titanium gallium carbide (Ti₂GaC) (R3̄m, No. 166), (112̄0) slab, 4.6 Å film / PBEsol / WF 3.73 eV